First-principles data

RPBE//rev-vdW-DF2 predicts that O2 adsorbed on Ir(111) precovered with 1.9 (EtCp) per nm² (1.61 nm² cell) (remark: the same calculation in rev-vdW-DF2 missed its lab check on clean surfaces; the clean surface's cell may differ in width) has a change in adsorption energy from the clean surface (positive if weaker) of -0.18 eV.
rev-vdW-DF2 gives the adsorption system SiH2OC(CH3)(CHC(CH3)(O)) on nickel (111) (remark: some starts fell apart, so it may be short-lived) a shortest bond from adsorbate C to surface Ni of 2.01 Å, a shortest bond from adsorbate O to surface Ni of 1.97 Å, a shortest bond from adsorbate Si to surface Ni of 2.20 Å, a shortest bond from adsorbate H to surface Ni of 1.54 Å, a longest C-C bond length within the adsorbate of 1.51 Å and a longest C-O bond length within the adsorbate of 1.40 Å.
rev-vdW-DF2//r²SCAN+rVV10 gives the reaction F* + H* → HF (ligand's removal by adsorbed hydrogen; following HF → F* + H*) on clean Ru(0001) (1.01 nm² surface cell) (remark: not checked against measurements) a reaction energy (to the separated products) of 0.99 eV, a reaction energy (to the adsorbed products, before desorption) of 0.78 eV and a desorption energy of the gaseous product of 0.20 eV.
r²SCAN + a Boltzmann size-effect model predicts that LiCu2Si in Fm-3m (averaged over orientations, single crystal with fully diffuse surfaces) (remark: not checked against measurements; its bulk resistivity comes from a calculation that missed its lab check) has a thin-film resistivity at 295 K (5 nm thick) of 13.6 μΩ cm, a thin-film resistivity at 295 K (10 nm thick) of 9.70 μΩ cm, a thin-film resistivity at 295 K (20 nm thick) of 7.53 μΩ cm and a thin-film resistivity at 295 K (50 nm thick) of 6.15 μΩ cm.
optB88-vdW//rev-vdW-DF2 gives the decomposition of surface-bound CHCHO to surface-bound C2H2 and oxygen adatom on W(110) (remark: not checked against measurements) a reaction energy (each species adsorbed separately) of -2.63 eV.
DFT-r2SCAN gives a Zn atom (neighbours O at 1.95, 1.98 and 2.01 Å; H at 1.78 and 1.86 Å; nearest metal Zn at 2.94 Å; 1.78 Å from the defect) at an O vacancy holding two H (charge +1; as two H on metals; the missing O was bonded to 1 In and 3 Zn; nearest metals Zn at 1.9 Å, Zn at 2.1 Å, Zn at 2.2 Å, In at 2.4 Å and Zn at 3.0 Å) in amorphous In-Zn mixed oxide with a molar In-to-Zn ratio of 1:3 (remark: a learned potential made the glass; the structure isn't a minimum in HSE06; the isotropic part lacks core polarization; this form is never the stable one in HSE06) an isotropic ⁶⁷Zn hyperfine coupling of -31.0 MHz, a principal ⁶⁷Zn hyperfine value (smallest in size) of -19.4 MHz, a principal ⁶⁷Zn hyperfine value (middle in size) of -30.6 MHz and a principal ⁶⁷Zn hyperfine value (largest in size) of -43.1 MHz.
scalar-relativistic r²SCAN predicts that a single gas-phase pair of neutral Be and As atoms (lowest unrestricted SCF solution located) has a net number of unpaired spins (0.1 Å apart) of 1, a net number of unpaired spins (0.125 Å apart) of 1, a net number of unpaired spins (0.15 Å apart) of 1, a net number of unpaired spins (0.2 Å apart) of 1, a net number of unpaired spins (0.25 Å apart) of 1 and a net number of unpaired spins (0.3 Å apart) of 1.
DD-r²SCAN + one-dimensional multiphonon theory with HSE06 coupling gives a defect pair of Au at a substitutional site and Te at a substitutional site in diamond cubic silicon in Fd-3m (total magnetic moment 2 μB for q = +1 and 1 μB for q = 0) (remark: the spin is unsure; from an extrapolated curve; other routes probably dominate; such values missed their lab check badly, and real capture can be far faster) a direct multiphonon capture cross-section at 300 K (electron capture at charge +1) of 1.3e-22 cm².
G0W0@r²SCAN + r²SCAN relaxation energies predicts that interstitial C in HfSiO4 in I41/amd (remark: a lower state may be missing; an unsure finite-size correction; the host's gap may be too narrow; not converged with the cell's size; not checked against measurements) has a transition level above valence band (+4/+2) of 3.45 eV.
DFT-r2SCAN gives an O atom (bonded to 1 Ga and 3 Zn; 3.37 Å from the defect) at interstitial H (charge +1; as a hydroxyl; nearest metals Ga at 2.4 Å, Zn at 2.5 Å, In at 2.5 Å, Zn at 2.7 Å and In at 2.7 Å) in amorphous oxide with a metal composition of In:Ga:Zn = 4:2:3 (remark: not checked against measurements; a learned potential made the glass; without the cell's charged background, about 0.2 eV higher per unit of positive charge; with the core hole its sign may differ) an initial-state O 1s binding-energy shift (relative to its element's mean in the defect-free film) of 0.16 eV and an initial-state O 1s binding-energy shift (relative to the same atom without the defect) of 0.03 eV.
B2GP-PLYP-D3(BJ)//ωB97X-D3(BJ) gives the gas-phase dissociative ionization e⁻ + RuMe(CO) → Ru(CO) + CH3⁺ + 2 e⁻ (remark: not checked against measurements) a thermochemical threshold energy at 0 K of 12.09 eV.
DFT-HSE06 gives a silicon dangling bond back-bonded to three silicon atoms near the interface of HfO2 with Si(001) (0.6 Å into the Si from interface 1, the upper (001) face of Si against HfO2, total charge 0, reaction: Si• + H2O → Si-OH + H) (remark: one path at one site in one model; the released atom ends up bonded, not free; an end point may not be fully relaxed; more than one step, with one saddle converged; not checked against measurements) a forward barrier of 1.51 eV and a reverse barrier of 1.16 eV.
r²SCAN+rVV10 predicts that the reaction Si2H6(g) → SiH3* + SiH3* (dissociative adsorption) at the two atoms of one dimer (bare As and bare As) on bare c(4×4)β-reconstructed GaAs(001) surface (dimer located midway along its block, lateral cell area 1.28 nm²) has a zero-point correction to the activation barrier (from the adsorbed state) of -0.02 eV, a zero-point correction to the transition-state energy (relative to the separated reactants) of 0.01 eV and a zero-point correction to the adsorption energy before reaction of 0.03 eV.
LAK on r²SCAN geometries gives an O atom (bonded to 1 In and 2 Ga; 3.54 Å from the defect) at an O vacancy (charge +2; the missing O was bonded to 1 Ga and 2 Zn; nearest metals Zn at 2.3 Å, Ga at 2.3 Å, Ga at 3.0 Å, Zn at 3.2 Å and Ga at 3.8 Å) in low-density a-InGaZnO4 (ρ = 5.53 g/cm³) (remark: such values missed their lab check; a learned potential made the glass; includes a lasting rearrangement of the glass) a quadrupole coupling C_Q of ¹⁷O of 4.66 MHz.
DD-PBE0 on HSE06 geometries gives Co on Zn's site in wurtzite ZnO in P63mc (charge +1, spin 2, about Cs symmetry, nucleus: O with 1 Co at 1.89 Å and 3 Zn at 2.02 to 2.03 Å, 1.89 Å from the atom with the most spin, mean of 3 alike) an isotropic ¹⁷O hyperfine coupling a of -14.6 MHz, an axial ¹⁷O hyperfine coupling b (A∥ = a + 2b) of -3.71 MHz and a net spin on the atom (in its Voronoi cell) of 0.189 electrons.
ωB97X-D3(BJ) predicts that the vapor-phase conversion of IrF6 and CH3 into IrF5 and CH3F by an abstraction mechanism (remark: a ground state's spin is unsure) has a Hirshfeld charge on the Ir in the first product of 0.84 e.